Simulation summary

vdW-DF3-opt2 run on NiAs-type zirconium monotelluride (P63/mmc, No. 194) (remark: doubtful: it includes the strain energy of another functional's geometry) finished: energy per atom referenced to the I41md structure = 44.39 meV atom⁻¹
BEEF-vdW run on CuEuAs (P4/nmm, No. 129) (remark: doubtful: it includes the strain energy of another functional's geometry) finished: energy per atom referenced to the I41md structure = 57.98 meV atom⁻¹